{"compound": "ordered GaSb₀.₂₅As₀.₇₅", "space_group": "P4̄3m", "system": "(210) surface", "method": "r²SCAN+rVV10", "surface energy γ [J/m^2]": 0.99}
{"compound": "Ba₆Y₂Ga₄O₁₅", "space_group": "P2/c", "system": "(001) surface", "method": "DFT-r2SCAN", "surface energy γ [J/m^2]": 0.99}
{"compound": "orthorhombic Sb2Se3", "space_group": "Pnma", "system": "(100) surface", "method": "r²SCAN+rVV10", "surface energy γ [J/m^2]": 0.21}
{"compound": "Sc₃SeS₂", "space_group": "P6₃/mmc", "system": "(101̄1) surface", "method": "DFT-r2SCAN", "surface energy γ [J/m^2]": 0.90}
{"compound": "InAs", "space_group": "P4₂/mnm", "system": "(100) surface", "method": "r²SCAN+rVV10", "surface energy γ [J/m^2]": 0.47, "measured": "InAs (F-43m): surface energy = 0.43 J/m² (single crystal, (110) face, indentation)"}
{"compound": "FeCoB", "space_group": "Fmmm", "system": "(131) surface", "method": "DFT-r2SCAN", "surface energy γ [J/m^2]": 2.56}
{"compound": "BeSiAsP", "space_group": "I2₁2₁2₁", "system": "(011) surface", "method": "DFT-r2SCAN", "surface energy γ [J/m^2]": 1.15}
{"compound": "Hf₂CuSi₄", "space_group": "Cmcm", "system": "(010) surface", "method": "r²SCAN+rVV10", "surface energy γ [J/m^2]": 2.06}
{"compound": "Ba₄Zn₃Ga₅", "space_group": "P6̄m2", "system": "(0001) surface", "method": "DFT-r2SCAN", "surface energy γ [J/m^2]": 0.77}
{"compound": "Zr2Ti2C3", "space_group": "C2/m", "system": "(001) surface", "method": "DFT-r2SCAN", "surface energy γ [J/m^2]": 2.15}
{"compound": "Dy₂MgTiO₆", "space_group": "P2₁/c", "system": "(010) surface", "method": "DFT-PBEsol", "surface energy γ [J/m^2]": 1.35}
{"compound": "InAlO₃", "space_group": "P6₃/mmc", "system": "(213̄0) surface", "method": "r²SCAN+rVV10", "surface energy γ [J/m^2]": 1.65}
{"compound": "FeSi₄P₄", "space_group": "P1", "system": "(11̄0) surface, nonmagnetic calculation", "method": "DFT-r2SCAN", "remark": "may be polar", "surface energy γ [J/m^2]": 1.35}
{"compound": "K₂HgGeTe₄", "space_group": "I4̄2m", "system": "(110) surface", "method": "DFT-r2SCAN", "remark": "perhaps lowered by a distortion", "surface energy γ [J/m^2]": 0.51}
{"compound": "Pd₂Te", "space_group": "Pnma", "system": "(010) surface", "method": "r²SCAN+rVV10", "surface energy γ [J/m^2]": 0.54}
{"compound": "Zr₅CuSb₃", "space_group": "P6₃/mcm", "system": "(0001) surface", "method": "DFT-r2SCAN", "surface energy γ [J/m^2]": 1.47}
{"compound": "AgZn₂InTe₄", "space_group": "I4̄", "system": "(102) surface", "method": "r²SCAN+rVV10", "remark": "may be polar", "surface energy γ [J/m^2]": 0.51}
{"compound": "Mg₃TaIr₄", "space_group": "P4/mmm", "system": "(001) surface", "method": "DFT-r2SCAN", "surface energy γ [J/m^2]": 2.17}
{"compound": "OsGa₃", "space_group": "P4₂/mnm", "system": "(100) surface", "method": "DFT-r2SCAN", "surface energy γ [J/m^2]": 1.66}
{"compound": "Ag₄(SeO₄)Te", "space_group": "P2₁3", "system": "(100) surface", "method": "DFT-r2SCAN", "surface energy γ [J/m^2]": 0.32}
{"compound": "Mg₄Ag₃", "space_group": "I4/mmm", "system": "(001) surface", "method": "DFT-r2SCAN", "surface energy γ [J/m^2]": 0.77}
{"compound": "Y₃SnN₂", "space_group": "P6₃/mmc", "system": "(101̄1) surface", "method": "DFT-r2SCAN", "surface energy γ [J/m^2]": 1.29}
{"compound": "BaRh2Ge2", "space_group": "I4/mmm", "system": "(001) surface", "method": "DFT-r2SCAN", "surface energy γ [J/m^2]": 0.78}
{"compound": "Ni3Sn-type Ni₃In", "system": "(101̄0) surface", "method": "DFT-r2SCAN", "surface energy γ [J/m^2]": 1.40}
{"compound": "BeSnAsP", "space_group": "Cc", "system": "(20-1) surface", "method": "r²SCAN+rVV10", "surface energy γ [J/m^2]": 1.06}
{"compound": "ordered Mg₀.₂₅Zn₀.₇₅O", "space_group": "Pmn2₁", "system": "(230) surface", "method": "DFT-r2SCAN", "surface energy γ [J/m^2]": 1.23}
{"compound": "Ni₃Cu₁₃", "space_group": "Amm2", "system": "(013) surface, nonmagnetic calculation", "method": "DFT-r2SCAN", "surface energy γ [J/m^2]": 1.81}
{"compound": "L21 Co₂MnSi", "system": "(110) surface", "method": "DFT-r2SCAN", "surface energy γ [J/m^2]": 2.41}
{"compound": "AgCu₂AsTe₄", "space_group": "I4̄2m", "system": "(213) surface", "method": "r²SCAN+rVV10", "surface energy γ [J/m^2]": 0.46}
{"compound": "Ti6VIr5", "space_group": "Cmmm", "system": "(100) surface", "method": "DFT-r2SCAN", "surface energy γ [J/m^2]": 2.35}
{"compound": "Zn₂AsI", "space_group": "I4̄2d", "system": "(102) surface", "method": "DFT-r2SCAN", "surface energy γ [J/m^2]": 0.40}
{"compound": "KInSe₂", "space_group": "I4̄2d", "system": "(110) surface", "method": "DFT-r2SCAN", "surface energy γ [J/m^2]": 0.35}